Calculated properties

a Si dangling bond (backed by three O) near the interface of SiO2 on the polar faces of 4H-SiC, 4.6 Å into the amorphous SiO2 from interface 1, the Si face, (0001), of 4H-SiC against SiO2, total charge 0, reaction: Si• + H2S → Si-SH + H
functional: r²SCAN
remark: one path at one site in one model; only H's modes are counted; not checked against measurements
zero-point energy correction to the forward activation energy, with hydrogen: -0.181 eV
ZPE correction to Ea,fwd with D in place of H: -0.128 eV
ZPVE correction to the reverse reaction barrier with H: -0.001 eV
change in reverse barrier height due to zero-point energy, D case: -0.001 eV
ZPE correction to the reaction energy (H): -0.180 eV
ZPE correction to the reaction energy (D): -0.127 eV